According to r²SCAN+rVV10, the reaction CoCp(CO)2 → Co(C5H5)(CO)* + CO* (CoCp(CO)2 = dicarbonyl(cyclopentadienyl)cobalt) at a full inhibitor layer of butanethiol (bound by BuSH → C4H9S* + ½ H2; 6.1 per nm²) on bare Cu(111) (1.48 nm² cell) (remark: not checked against measurements; the inhibitors move aside, over an unknown barrier; the top may be a constrained point on the way into the layer) has a transition-state energy (relative to the separated reactants) of 4.92 eV and a shift of the transition-state energy by the inhibitor (inhibited less uninhibited surface, each at its best site) of 5.99 eV.
According to HSE06-D3(BJ)//r²SCAN+rVV10, the reaction O-H* + MoO2Cl2 → O-MoO2Cl* + HCl at a full inhibitor layer of (dimethylamino)dimethyl(3,3,3-trifluoropropyl)silane (bound by SiMe2(C2H4CF3)(NMe2) + H* → SiC5H10F3* + C2H7N; 2.1 per nm²) on amorphous SiO2 with 4.1 OH per nm² (1.45 nm² cell) (remark: not checked against measurements; one patch of a glass that a learned potential made; the slab has a lower form) has a reaction energy (from the separated reactants to the adsorbed products) of 0.15 eV and a reaction energy (from the separated reactants to the separated products) of 0.43 eV.
At the transition-state theory on optB88-vdW//r²SCAN+rVV10 level, the reaction O-H* + Hf(NMe2)4 → O-Hf(NMe2)3* + HNMe2 (Hf(NMe2)4 = tetrakis(dimethylamido)hafnium) at a full inhibitor layer of 1,2-ethanedithiol (bound by ethanedithiol + OH* → C2H5S2* + H2O; 3.3 per nm²), less one molecule per cell, on amorphous HfO2 with 6.7 OH per nm² (1.19 nm² cell, gas at 10 Pa) (remark: not checked against measurements; from a constrained structure, not a true saddle; one patch of a glass that a learned potential made; with estimated vibrations) shows a log10 of the reaction probability per collision (250 °C) of 0.0.
At the transition-state theory on optB88-vdW//r²SCAN+rVV10 level, the reaction [C2H5S]* + Mo(CO)6 → [C2H5S]Mo(CO)5* + CO at a full inhibitor layer of ethanethiol (bound by EtSH → C2H5S* + ½ H2; 5.0 per nm²), less one molecule per cell, on pristine TiN(100) (1.78 nm² cell, gas at 10 Pa) (remark: not checked against measurements; other bonds change too; with estimated vibrations) shows a log10 of the net rate per site in s⁻¹, ignoring competing reactions (150 °C) of -4.7, a log10 of the net rate per site in s⁻¹, ignoring competing reactions (250 °C) of -4.2 and a log10 of the net rate per site in s⁻¹, ignoring competing reactions (350 °C) of -3.8.